Formula; System; Functional; Result
an isolated pair of neutral Br and I atoms; lowest electronic state found, spin-unrestricted; scalar-relativistic r2SCAN; "expectation value of S² (1.3 Å apart) 0.00; expectation value of S² (1.4 Å apart) 0.00; expectation value of S² (1.5 Å apart) 0.00; expectation value of S² (1.6 Å apart) 0.00; expectation value of S² (1.8 Å apart) 0.00; expectation value of S² (2 Å apart) 0.00"
hydrogen–gallium neutral-atom pair in isolation; lowest electronic state found, spin-unrestricted; scalar-relativistic r2SCAN; "expectation value of S² (0.05 Å apart) 2.01; expectation value of S² (0.07 Å apart) 2.01; expectation value of S² (0.1 Å apart) 2.00; expectation value of S² (0.125 Å apart) 2.00; expectation value of S² (0.15 Å apart) 2.00; expectation value of S² (0.2 Å apart) 2.00"